tetragonal Ru4Ir5 in I4/mmm by r2SCAN -> field gradient's asymmetry (Ru) 0.68
CuNiAuO4 in Imma by r2SCAN+U -> field gradient's asymmetry (Cu) 0.00
orthorhombic Y3MgZn in Cmcm by r2SCAN -> field gradient's asymmetry (Mg) 0.13, field gradient Vzz (Zn) 0.15 ×10²¹ V/m², field gradient's asymmetry (Zn) 0.83
tetragonal Ce2VCdAs2O2 in P-4m2 by r2SCAN -> field gradient's asymmetry (V) 0.21, field gradient's asymmetry (Cd) 0.01
monoclinic Co4Ni2Ir3 in C2/m by r2SCAN -> field gradient's asymmetry (Ni) 0.23
rhombohedral Na3Tl3HgBr8 in R-3m by r2SCAN+rVV10 -> field gradient's asymmetry (Tl) 0.29
orthorhombic V2PdPt3 in Cmmm by r2SCAN -> field gradient's asymmetry (V) 0.09
orthorhombic TaRhIrPt in Pmmm by r2SCAN -> field gradient's asymmetry (Ta) 0.07
LaPdPt2Ga2 in Cmmm by r2SCAN -> field gradient's asymmetry (La) 0.59
orthorhombic CsGdHgSe3 in Cmcm by r2SCAN+rVV10 -> field gradient's asymmetry (Gd) 0.18
orthorhombic Cs2LiHgBr5 in Cmc2_1 by r2SCAN+rVV10 -> field gradient's asymmetry (Li) 0.49, field gradient Vzz (Hg) -22.7 ×10²¹ V/m², field gradient's asymmetry (Hg) 0.48
orthorhombic VCr2Ir5 in Immm by r2SCAN -> field gradient's asymmetry (V) 0.18, quadrupole coupling size (V) 0.374 MHz, highest NQR line (V) 0.080 MHz